In7P4As3 [R3m]; EV93; effective mass of electrons: 0.06 m_e
Al4As3Sb [R3m]; DFT-PBEsol; effective mass of electrons: 0.32 m_e
BaMg5P4 [P-3m1]; DFT (LDA); effective mass of electrons: 0.40 m_e
Ca4MgTe2S3 [Imm2]; DFT-PBEsol (remark: doubtful); effective mass of electrons: 0.44 m_e
KLiMg2Bi2 [P4mm]; DFT-r2SCAN; effective mass of electrons: 0.12 m_e
MgHgS2 [Pmc21]; DFT-PBEsol; effective mass of electrons: 0.16 m_e
LiCuAl2Se4 [I-42m]; DFT-r2SCAN; effective mass of electrons: 0.21 m_e
SrSc2ZrO6 [P-3m1]; DFT-r2SCAN; effective mass of electrons: 1.10 m_e
LiSrAs [P63/mmc]; WC; effective mass of electrons: 0.40 m_e
Sc2SSeH2 [P-3m1]; WC; effective mass of electrons: 0.28 m_e
ScCa2BiO6 [R3]; DFT (LDA); effective mass of electrons: 0.94 m_e
MgSiPSb [Cc]; PBEsol+SOC; effective mass of electrons: 0.34 m_e
Fe3TiSi2 [P-3m1]; DFT-r2SCAN (remark: doubtful); effective mass of electrons: 2.10 m_e
Cd3Sn2ZnO6 [C2]; vdW-DF2; effective mass of electrons: 1.20 m_e
CdMgSSe [Pm]; r2SCAN+D3(BJ); effective mass of electrons: 0.21 m_e
Sr4MgSe5 [R-3m]; DFT-HSE06; effective mass of electrons: 0.41 m_e
Lu2Si2Se7 [C2/m]; DFT-PBEsol; effective mass of electrons: 0.28 m_e
FrCs4HBr4 [I4/m]; DFT-PBEsol; effective mass of electrons: 0.61 m_e
CdSn3O4 [Pmm2]; TASK (remark: doubtful: the gap is so narrow that the bands may be inverted); effective mass of electrons: 0.39 m_e
MgPb2S3 [Immm]; DFT-PBEsol; effective mass of electrons: 0.24 m_e
Cs2Rb3LiF6 [C2]; DFT-PBEsol; effective mass of electrons: 0.54 m_e
LuAlBr4Cl2 [C2]; DFT (LDA); effective mass of electrons: 0.63 m_e
Rb2AuAgTe2 [C2/m]; DFT-PBEsol; effective mass of electrons: 0.32 m_e
BSi2As [I-42d]; r2SCAN+SOC (remark: doubtful: the gap is so narrow that the bands may be inverted); effective mass of electrons: 0.29 m_e
LiYAuAl [F-43m]; DFT-r2SCAN; effective mass of electrons: 0.51 m_e
Cs2SCl6 [Fm-3m]; mBEEF; effective mass of electrons: 0.81 m_e
BaMgBiH [P4/nmm]; DFT-HSE06; effective mass of electrons: 0.32 m_e
RbIrS2 [R-3m]; vdW-DF3-opt1; effective mass of electrons: 0.36 m_e
KSrHgBi [F-43m]; DFT-r2SCAN; effective mass of electrons: 0.22 m_e
In4AlPAs4 [Imm2]; SOGGA11; effective mass of electrons: 0.03 m_e
B6NP5 [Pmm2]; DFT-r2SCAN; effective mass of electrons: 0.36 m_e
InGaSe2 [Pmn21]; DFT-PBEsol; effective mass of electrons: 0.16 m_e